Computed values

| Compound | Method | Remark | Valence offset (film less substrate) [eV] | Conduction offset (film less substrate) [eV] |
|---|---|---|---|---|
| CaCl$_{2}$(010)/LaCuO$_{2}$(11$\bar{2}$0) stack | r2SCAN+rVV10 with HSE06 band edges | - | -0.937 | 2.29 |
| NaTmS$_{2}$(0001)/YCuO$_{2}$(10$\bar{1}$0) stack | r2SCAN+rVV10 with HSE06 band edges | 4f levels left out | 1.55 | 0.788 |
| Pmc21 ScAlN2(100) [wurtzite (11-20)] on Pnnm OsP2(001) | r2SCAN+rVV10 with HSE06 band edges | - | -1.61 | 1.22 |
| orthorhombic BiVO$_{4}$(010)/Sb$_{2}$Te$_{2}$Se(0001) stack | r2SCAN+rVV10 with HSE06 band edges | - | -3.10 | 0.248 |
| Rb$_{2}$O(110)/hexagonal CdSe(10$\bar{1}$0) stack | r2SCAN+rVV10 with HSE06 band edges | - | 0.701 | 1.99 |
| R-3m Sb2Te3(0001) on P21/c As2S3(010) | r2SCAN+rVV10 with HSE06 band edges | - | 1.32 | -1.17 |
| TeO$_{2}$(101)/MnF$_{2}$(101) stack | r2SCAN+rVV10 with HSE06 band edges | - | -0.917 | -1.61 |
| PbSe(100)/TiO$_{2}$(100) [P4$_{2}$/mnm] stack | r2SCAN+rVV10 with HSE06 band edges | - | 3.08 | 0.0153 |
| thallium hexachloroplatinate (110)/SiGe(110) heterointerface | r2SCAN+rVV10 with HSE06 band edges | - | -1.88 | -0.325 |
| InSb(110)/Rb$_{2}$CaH$_{4}$(001) stack | r2SCAN+rVV10 with HSE06 band edges | - | 0.668 | -3.54 |
| MgTe(10$\bar{1}$0)/rhombohedral Ga$_{2}$O$_{3}$(10$\bar{1}$1) stack | r2SCAN+rVV10 with HSE06 band edges | - | 3.20 | 1.68 |
| F-43m GaP(110) on P42/mnm NiF2(110), fit 2 | r2SCAN+rVV10 with HSE06 band edges | - | 3.12 | -0.656 |
| Cmc21 ZrGeTe4(010) on Fd-3m Ge(110) | r2SCAN+rVV10 with HSE06 band edges | - | -0.473 | -0.506 |
| SnO$_{2}$(100)/BaO(100) stack | r2SCAN+rVV10 with HSE06 band edges | - | -2.72 | -3.09 |
| Cmc21 SrBi2Ta2O9(100) on P21/m HfSe3(001), fit 2 | r2SCAN+rVV10 with HSE06 band edges | - | -2.38 | 0.529 |
| trigonal GeO$_{2}$(01$\bar{1}$1)/HgCdO$_{2}$(11$\bar{1}$) stack, fit 2 | r2SCAN+rVV10 with HSE06 band edges | - | -3.10 | 0.482 |